First-principles data

According to LDA, CoPd3Ni2 (C2/m, monoclinic) has a near-Fermi-level density of states (DOS, window half-width ≈ 0.2 eV) of 1.273 states/eV per atom, a spin polarization ratio near the Fermi energy of -73.39 % and a largest local magnetic moment (spin contribution) of 1.972 μB.
According to PBE, Pt3Au2Cu (C2/m) has a near-Fermi-level density of states (DOS, window half-width ≈ 0.2 eV) of 0.548 states/eV per atom.
According to r2SCAN, the (010) facet of Fe3CoPdNi (Cm, monoclinic) (7.2 Å thin film) has a near-Fermi-level density of states (DOS, window half-width ≈ 0.2 eV) of 0.758 states/eV per atom, a spin polarization ratio near the Fermi energy of -63.32 % and a largest local magnetic moment (spin contribution) of 3.159 μB.
At the optB86b-vdW level, TiCrC2 (R-3m, rhombohedral) shows a near-Fermi-level density of states (DOS, window half-width ≈ 0.2 eV) of 0.497 states/eV per atom and a mean Fermi velocity ⟨v_F⟩ of 2.821 10⁵ m/s.
At the PW91 level, CoCuAs4 (P-1, triclinic) shows a near-Fermi-level density of states (DOS, window half-width ≈ 0.2 eV) of 0.280 states/eV per atom.
According to r2SCAN, the (010) surface of TiNbMo2 (Imm2) (4.5 Å film) has a near-Fermi-level density of states (DOS, window half-width ≈ 0.2 eV) of 1.306 states/eV per atom.
According to PBEsol, the (010) facet of CoFe (Cmmm, orthorhombic) (15.9 Å thin film) has a near-Fermi-level density of states (DOS, window half-width ≈ 0.2 eV) of 0.949 states/eV per atom, a spin polarization ratio near the Fermi energy of -64.16 % and a largest local magnetic moment (spin contribution) of 2.780 μB.
At the PW91 level, the (100) surface of GePb2 (I-4m2) (4.7 Å film) shows a near-Fermi-level density of states (DOS, window half-width ≈ 0.2 eV) of 0.667 states/eV per atom.
At the rVV10 level, the (0001) facet of Ir3Pt (P63/mmc, hexagonal) (4.5 Å thin film) shows a near-Fermi-level density of states (DOS, window half-width ≈ 0.2 eV) of 1.316 states/eV per atom.
At the PW91 level, the (110) surface of ZrCu2Cd (Fm-3m) (9.1 Å film) shows a near-Fermi-level density of states (DOS, window half-width ≈ 0.2 eV) of 0.586 states/eV per atom.
At the PBE level, a film, in (111) orientation, of Ag (approx. thickness 7 Å, Co instead of the outermost Ag) (remark: doubtful) shows a near-Fermi-level density of states (DOS, window half-width ≈ 0.2 eV) of 1.850 states/eV per atom.
According to r2SCAN, the (001) facet of LiTiO2 (I41/amd, tetragonal) (4.2 Å thin film) has a near-Fermi-level density of states (DOS, window half-width ≈ 0.2 eV) of 0.317 states/eV per atom.
At the RPBE level, the (100) facet of FeCo2Ni2 (C2/m, monoclinic) (14.2 Å thin film) shows a near-Fermi-level density of states (DOS, window half-width ≈ 0.2 eV) of 1.125 states/eV per atom, a spin polarization ratio near the Fermi energy of -72.26 % and a largest local magnetic moment (spin contribution) of 2.682 μB.
According to r²SCAN+rVV10, Fe4Co (I4/mmm, tetragonal) has a near-Fermi-level density of states (DOS, window half-width ≈ 0.2 eV) of 0.389 states/eV per atom, a spin polarization ratio near the Fermi energy of -39.71 % and a largest local magnetic moment (spin contribution) of 2.781 μB.
At the r2SCAN level, the (100) facet of Co3Pd (Imm2, orthorhombic) (5.1 Å thin film) shows a near-Fermi-level density of states (DOS, window half-width ≈ 0.2 eV) of 0.854 states/eV per atom, a spin polarization ratio near the Fermi energy of -70.86 % and a largest local magnetic moment (spin contribution) of 2.115 μB.
According to PW91, the (11-20) facet of MnFe3 (P-6m2, hexagonal) (7.3 Å thin film) (remark: doubtful) has a near-Fermi-level density of states (DOS, window half-width ≈ 0.2 eV) of 1.950 states/eV per atom.